DFT results

S10As8O12 in Cm was studied in G0W0 from r2SCAN, before the exciton, where its calculated QP gap E_g (G₀W₀, no e–h interaction) equals 2.62 eV.
Within G0W0 from r2SCAN, before the exciton, rutile TiO2 in P42/mnm is found to have a calculated QP gap E_g (G₀W₀, no e–h interaction) of 3.43 eV.
ordered Ga0.5Al0.5P in P63mc was studied in G0W0 from r2SCAN, before the exciton, where its calculated QP gap E_g (G₀W₀, no e–h interaction) equals 2.73 eV.
Within G0W0 from r2SCAN, before the exciton, GaCsS2-mC16 is found to have a calculated QP gap E_g (G₀W₀, no e–h interaction) of 5.21 eV.